{"formula": "Hf2Ru", "sg": "I4/mmm", "xc": "PET-OMAD-S (machine-learned potential)", "formation energy [eV per atom]": -0.5}
{"formula": "chromium diarsenide (CrAs2)", "sg": "P6_3/mmc", "xc": "PET-OMat-S (machine-learned potential)", "formation energy [eV per atom]": 0.0}
{"formula": "CdAg3", "sg": "P-6m2", "xc": "rSCAN", "formation energy [eV per atom]": 0.0}
{"formula": "Ti2AlC MAX phase", "sg": "P63/mmc", "xc": "r2SCAN", "formation energy [eV per atom]": -0.8}
{"formula": "LiO8", "sg": "P-1", "xc": "r2SCAN+D3(BJ)", "formation energy [eV per atom]": -0.2}
{"formula": "K2PbSnCl6", "sg": "R3", "xc": "r2SCAN", "formation energy [eV per atom]": -1.7}
{"formula": "InAlSe2", "sg": "C2/m", "xc": "TPSS", "remark": "doubtful: it includes the strain energy of another functional's geometry", "formation energy [eV per atom]": -0.7}
{"formula": "GaAlIn2As2PSb", "sg": "Pm", "xc": "PET-OMat-S (machine-learned potential)", "formation energy [eV per atom]": -0.2}
{"formula": "CrMoNi8", "sg": "P4/m", "xc": "optB88-vdW", "formation energy [eV per atom]": -0.1}
{"formula": "KCs2F3", "sg": "I4/mmm", "xc": "HSE06", "formation energy [eV per atom]": -2.4}
{"formula": "Sc4O", "sg": "Pm-3m", "xc": "PBEsol", "formation energy [eV per atom]": -1.2}
{"formula": "Au6Ag", "sg": "P4/mmm", "xc": "HSE06", "formation energy [eV per atom]": 0.1}
{"formula": "SrLaAgGe", "sg": "F-43m", "xc": "WC", "formation energy [eV per atom]": -0.5}
{"formula": "ZrCuInAl", "sg": "Pmmm", "xc": "r2SCAN+SOC", "formation energy [eV per atom]": -0.3}
{"formula": "InGa2P3", "sg": "Cmc2_1", "xc": "r2SCAN", "formation energy [eV per atom]": -0.5}
{"formula": "HfAgGa2", "sg": "P4/mmm", "xc": "MACE-MPA-0 (machine-learned potential)", "formation energy [eV per atom]": -0.3}
{"formula": "delafossite copper gallium oxide", "xc": "LDA", "formation energy [eV per atom]": -1.6}
{"formula": "AgHg2GaSe2S2", "sg": "Fmm2", "xc": "r2SCAN", "formation energy [eV per atom]": -0.4}
{"formula": "Zn8S7Se", "sg": "P3m1", "xc": "PBEsol", "formation energy [eV per atom]": -0.8}
{"formula": "Lu2YBiO6", "sg": "R3", "xc": "rev-vdW-DF2", "remark": "doubtful: it includes the strain energy of another functional's geometry", "formation energy [eV per atom]": -3.1}
{"formula": "Zr3S2SeTe3", "sg": "R3", "xc": "r2SCAN+rVV10", "formation energy [eV per atom]": -1.4}
{"formula": "AuNi2Zn", "sg": "I-4m2", "xc": "PBEsol", "formation energy [eV per atom]": -0.1}
{"formula": "CuAlSSe", "sg": "I2_12_12_1", "xc": "HSE06", "formation energy [eV per atom]": -0.9}
{"formula": "GeSiCSn", "sg": "P3m1", "xc": "SCAN+rVV10", "formation energy [eV per atom]": 0.4}